DFT results

Pt2SSe3 (P3m1)
functional: LDA
remark: doubtful: it includes the strain energy of another functional's geometry
energy relative to the P-3m1 order with 25% unlike pairs: -1.294 meV/atom